Calculated properties

With r2SCAN, we obtain for a N interstitial (N_{i}) in cubic Fe9Co7 intermetallic (Pm-3m) a binding energy of one added N atom of -1.32 eV, a volume that one added N atom takes up of 9.1 Å³ and a change of the cell's net moment with one N atom added of -0.50 μB.
Calculations on a N interstitial (N_{i}) in hexagonal neodymium palladium phosphide (NdPdP) (P6_3/mmc) with r2SCAN (remark: 4f moments left out) yield a binding energy of one added N atom of -0.02 eV, a volume that one added N atom takes up of 6.3 Å³ and a change of the cell's net moment with one N atom added of 0.00 μB.
Calculations on a N interstitial (N_{i}) in gadolinium gallium garnet (Ga5Gd3O12) with r2SCAN yield a binding energy of one added N atom of -4.52 eV, a volume that one added N atom takes up of 11.3 Å³ and a change of the cell's net moment with one N atom added of 1 μB.
Calculations on a N interstitial (N_{i}) in D03 WTa3 (Fm-3m) with r2SCAN yield a binding energy of one added N atom of 2.39 eV, a volume that one added N atom takes up of 6.8 Å³ and a change of the cell's net moment with one N atom added of 0.00 μB.
With r2SCAN, we obtain for interstitial N in Ti5Ge4 (Pnma) a binding energy of one added N atom of 0.21 eV, a volume that one added N atom takes up of 7.4 Å³ and a change of the cell's net moment with one N atom added of 0.00 μB.
Calculations on a N interstitial (N_{i}) in orthorhombic zirconium lead oxide (Zr3PbO) (Cmcm) with r2SCAN (remark: with one O atom pushed out of its site, with the framework broken) yield a binding energy of one added N atom of 3.30 eV.
Calculations on the N self-interstitial (N_{i}) in monoclinic Zr5O2N (C2/c) with r2SCAN yield a binding energy of one added N atom of 3.19 eV, a volume that one added N atom takes up of 1.0 Å³ and a change of the cell's net moment with one N atom added of 0.00 μB.
With r²SCAN+rVV10, we obtain for a N interstitial (N_{i}) in trigonal indium tin antimonide (InSnSb) (P3m1) a binding energy of one added N atom of -0.82 eV, a volume that one added N atom takes up of 9.9 Å³ and a change of the cell's net moment with one N atom added of 0.00 μB.
Calculations on a N interstitial (N_{i}) in tetragonal terbium lead carbide (Tb4Pb2C) (I4/mmm) with r2SCAN (remark: 4f moments left out) yield a binding energy of one added N atom of 1.97 eV, a volume that one added N atom takes up of 4.5 Å³ and a change of the cell's net moment with one N atom added of 0.00 μB.
With r2SCAN, we obtain for the N self-interstitial (N_{i}) in monoclinic zirconium nitride (Zr4N3) (C2/m) a binding energy of one added N atom of 3.67 eV, a volume that one added N atom takes up of -0.7 Å³ and a change of the cell's net moment with one N atom added of 0.00 μB.
Calculations on interstitial N in Ni2Pd (I4/mmm) with r2SCAN yield a binding energy of one added N atom of -0.81 eV, a volume that one added N atom takes up of 7.8 Å³ and a change of the cell's net moment with one N atom added of -1.37 μB.
Calculations on the N self-interstitial (N_{i}) in orthorhombic hafnium zirconium nitride (HfZr5N3) (Cmmm) with r2SCAN yield a binding energy of one added N atom of 3.16 eV, a volume that one added N atom takes up of -1.4 Å³ and a change of the cell's net moment with one N atom added of 0.00 μB.
With r2SCAN, we obtain for interstitial N in cubic perovskite SrTaO3 (Pm-3m) (remark: sensitive to the k-mesh) a binding energy of one added N atom of 1.25 eV.
Calculations on a N interstitial (N_{i}) in monoclinic zirconium niobium carbide (ZrNb5C4) (C2/m) with r2SCAN yield a binding energy of one added N atom of 2.90 eV, a volume that one added N atom takes up of 0.8 Å³ and a change of the cell's net moment with one N atom added of 0.00 μB.
With r2SCAN, we obtain for a N interstitial (N_{i}) in orthorhombic tantalum iron silicide (TaFeSi2) (Immm) a binding energy of one added N atom of 0.43 eV, a volume that one added N atom takes up of 4.0 Å³ and a change of the cell's net moment with one N atom added of 0.10 μB.
With r2SCAN, we obtain for interstitial N in Ta5Ga2Si (I4/mcm) a binding energy of one added N atom of 1.48 eV, a volume that one added N atom takes up of 7.4 Å³ and a change of the cell's net moment with one N atom added of 0.00 μB.
With r2SCAN, we obtain for interstitial N in Sr5Al6 (P-6m2) (remark: in a cell of 22 atoms) a binding energy of one added N atom of 1.65 eV and a volume that one added N atom takes up of -1.6 Å³.
Calculations on a N interstitial (N_{i}) in tetragonal niobium nickel palladium antimonide (Nb8Ni2PdSb4) (I-42m) with r2SCAN yield a binding energy of one added N atom of -0.04 eV, a volume that one added N atom takes up of 10.5 Å³ and a change of the cell's net moment with one N atom added of 0.00 μB.
With r2SCAN, we obtain for interstitial N in L12 TiAl3 (Pm-3m) a binding energy of one added N atom of 0.31 eV, a volume that one added N atom takes up of 4.8 Å³ and a change of the cell's net moment with one N atom added of 0.00 μB.
With r2SCAN, we obtain for a N interstitial (N_{i}) in hexagonal Pd2Si (remark: with the framework broken) a binding energy of one added N atom of -1.73 eV.
With r2SCAN, we obtain for the N self-interstitial (N_{i}) in orthorhombic niobium nitride (Nb3N) (Pnma) a binding energy of one added N atom of 1.41 eV, a volume that one added N atom takes up of 2.1 Å³ and a change of the cell's net moment with one N atom added of 0.00 μB.
Calculations on interstitial N in Nb3Si (I-4) with r2SCAN yield a binding energy of one added N atom of 1.64 eV, a volume that one added N atom takes up of 4.9 Å³ and a change of the cell's net moment with one N atom added of 0.00 μB.